[r2SCAN on HSE06 geometries] α-aluminum(III) oxide (R-3c), F at the O position adjacent to Zr at the Al position, charge +1, spin 1/2, about C1 symmetry, nucleus: O with 4 Al at 1.89 to 2.02 Å, 3.04 Å from the atom with the most spin (remark: in a test radical the isotropic part was over 25% off the all-electron value): Fermi contact hyperfine coupling a_iso of ¹⁷O = -14.1 MHz, A_dip(¹⁷O) (A∥ = A_iso + 2A_dip) = -1.47 MHz
[HSE06] monoclinic hafnium(IV) oxide (P21/c), Os at the Hf position, charge 0, spin 1, about C1 symmetry, nucleus: O with 1 Os at 1.98 Å and 2 Hf at 2.07 to 2.09 Å, 1.98 Å from the atom with the most spin: Fermi contact hyperfine coupling a_iso of ¹⁷O = -2.16 MHz, A_dip(¹⁷O) (A∥ = A_iso + 2A_dip) = -4.04 MHz, CQ(¹⁷O) = -4.27 MHz, nuclear quadrupole coupling asymmetry η = 0.70, atomic spin population (Voronoi partitioning) = 0.044 electrons, spin-up minus spin-down s occupation in the atom's PAW sphere = 0.001 electrons